First-principles data

We ran WC on InNi4BaO7 (F-43m, no. 216) (spins tetrahedral) and found that its max. atomic spin moment m_s is 1.226 μB and its total energy relative to the ferromagnetically initialised calculation is 76.41 meV per Ni atom.
When Pd2CeCaAs2 (Pmma, no. 51) (-2.4% uniaxial strain along [001], other dimensions held) is calculated with DFT-PBEsol, the max. atomic spin moment m_s is 0.222 μB, the elastic strain energy is 7.559 meV atom⁻¹ and the axial stress under uniaxial loading (tensile positive) is -4.939 GPa.
We ran DFT-PBEsol on CuCo2Ca2O5 (Amm2, no. 38) (+2% biaxial strain in the (001) plane) and found that its max. atomic spin moment m_s is 1.613 μB, its elastic strain energy is 3.477 meV atom⁻¹ and its mean in-plane stress (negative in compression) is 2.496 GPa.
We ran DFT-HSE06 on Cu3MoS4 (Imm2, no. 44) and found that its max. atomic spin moment m_s is 0.673 μB.
When GaNiMgO4 (Imma, no. 74) (+1% biaxial strain in the (100) plane) is calculated with DFT-HSE06, the max. atomic spin moment m_s is 0.889 μB.
We ran DFT-PBEsol on CuBa2Ge2O7 (P-421m, no. 113) and found that its max. atomic spin moment m_s is 0.604 μB.
When alpha-oxygen (C2/m, no. 12) (at 3 GPa) is calculated with r2SCAN+D3(BJ), the max. atomic spin moment m_s is 0.658 μB.
When Gd2CN2O2 (P-3m1, no. 164) (+1.5% biaxial strain in the (0001) plane) is calculated with DD-RSH-CAM, the max. atomic spin moment m_s is 6.985 μB.
We ran DFT-PBEsol on CsMnBr3 (caesium manganese bromide) (P63/mmc, no. 194) (+2% biaxial strain in the (0001) plane) (remark: not the ground state) and found that its max. atomic spin moment m_s is 4.371 μB, its MAE (positive for easy axis) is -0.027 meV atom⁻¹, its magnetocrystalline anisotropy energy density (positive for an easy axis) is -0.131 MJ/m³, its atomic orbital magnetic moment (most magnetic element) is 0.012 μB, its elastic strain energy is 2.312 meV atom⁻¹ and its mean in-plane stress (negative in compression) is 0.593 GPa. Measurements on unstrained CsMnBr3 (CsNiCl3 type, P63/mmc) find an ordered moment of 3.5 μB (for Mn, 4.5 K).
We ran DFT (LDA) on FeGa2S4 (P-3m1) (spins alternating (0001) planes) and found that its max. atomic spin moment m_s is 3.038 μB.
When C14H12CoN2O10 (P-1) (at 4 GPa) is calculated with rVV10 (remark: doubtful: it relaxed to a cell whose proportions differ from the given one's by over 8%), the max. atomic spin moment m_s is 0.496 μB.
We ran vdW-DF-cx on C14H10Br4FeS9 (P-1, no. 2) (at 4 GPa) and found that its max. atomic spin moment m_s is 3.589 μB.